DFT results

an O vacancy with added N near the interface of amorphous HfO2 on amorphous InGaZn4O7 (0.2 Å into the amorphous HfO2 from interface 1) was studied in HISS (remark: one site in one model; shallow levels aren't counted; the passivant doesn't stay bonded at the defect; a nearby site is lower; a lower state of another sort isn't counted; includes a wider rearrangement of the stack; a more oxidized form may be more stable), where its stable charge with the Fermi level at the VBM of amorphous InGaZn4O7 equals 5 e.